DFT results

formula; space group; functional; result
Rb₂NaReO₄; I-4; r2SCAN; "EFG tensor eigenvalue V_zz for Na 0.09 ×10²¹ V/m²; sodium electric field gradient (EFG) asymmetry parameter 0.00; absolute value of the nuclear quadrupole coupling constant of sodium 0.226 MHz; highest NQR transition frequency for Na 0.113 MHz; EFG tensor eigenvalue V_zz for Re 51.6 ×10²¹ V/m²; rhenium electric field gradient (EFG) asymmetry parameter 0.00"
PbFe₂Cl₈; C2/m; r²SCAN+U+rVV10; "EFG tensor eigenvalue V_zz for Pb -12.0 ×10²¹ V/m²; lead electric field gradient (EFG) asymmetry parameter 0.69; EFG tensor eigenvalue V_zz for Fe -4.49 ×10²¹ V/m²; iron electric field gradient (EFG) asymmetry parameter 0.21"
CoAm₂(SO₄)₂(TeO₃)₂; P-1; r²SCAN+U; "EFG tensor eigenvalue V_zz for S 1.68 ×10²¹ V/m²; sulfur electric field gradient (EFG) asymmetry parameter 0.33; absolute value of the nuclear quadrupole coupling constant of sulfur 2.82 MHz; highest NQR transition frequency for S 1.43 MHz"
Sr2Sc4As3O2; I4/mmm; r2SCAN; "EFG tensor eigenvalue V_zz for Sr -0.94 ×10²¹ V/m²; strontium electric field gradient (EFG) asymmetry parameter 0.00; absolute value of the nuclear quadrupole coupling constant of strontium 6.92 MHz; highest NQR transition frequency for Sr 1.15 MHz; EFG tensor eigenvalue V_zz for Sc -4.48 ×10²¹ V/m²; scandium electric field gradient (EFG) asymmetry parameter 0.68"
NaTl₂AsF₆; Fm-3m; r2SCAN; "EFG tensor eigenvalue V_zz for Na 0.00 ×10²¹ V/m²; EFG tensor eigenvalue V_zz for Tl 0.00 ×10²¹ V/m²; EFG tensor eigenvalue V_zz for As 0.00 ×10²¹ V/m²; EFG tensor eigenvalue V_zz for F 6.73 ×10²¹ V/m²; fluorine electric field gradient (EFG) asymmetry parameter 0.00"
spinel CoFe2O4; Fd-3m; r²SCAN+U; "EFG tensor eigenvalue V_zz for Co 0.00 ×10²¹ V/m²; EFG tensor eigenvalue V_zz for Fe -1.42 ×10²¹ V/m²; iron electric field gradient (EFG) asymmetry parameter 0.00; EFG tensor eigenvalue V_zz for O 2.45 ×10²¹ V/m²; oxygen electric field gradient (EFG) asymmetry parameter 0.00; absolute value of the nuclear quadrupole coupling constant of oxygen 1.51 MHz"
Ti₂Mn₃Co; R-3m; r2SCAN; "EFG tensor eigenvalue V_zz for Ti -1.75 ×10²¹ V/m²; titanium electric field gradient (EFG) asymmetry parameter 0.00; absolute value of the nuclear quadrupole coupling constant of titanium 10.4 MHz; highest NQR transition frequency for Ti 2.23 MHz; EFG tensor eigenvalue V_zz for Mn -3.77 ×10²¹ V/m²; manganese electric field gradient (EFG) asymmetry parameter 0.08"
Hf₃Pd₄Ge₂Si₂; Immm; r2SCAN; "EFG tensor eigenvalue V_zz for Pd 2.03 ×10²¹ V/m²; palladium electric field gradient (EFG) asymmetry parameter 0.93; absolute value of the nuclear quadrupole coupling constant of palladium 32.4 MHz; highest NQR transition frequency for Pd 8.68 MHz; EFG tensor eigenvalue V_zz for Ge 8.62 ×10²¹ V/m²; germanium electric field gradient (EFG) asymmetry parameter 0.24"